{"compound": "Hf2CN", "space_group": "P4/mmm, #123", "method": "DFT-r2SCAN", "lattice constant a [Å]": 3.234, "lattice constant c [Å]": 4.570}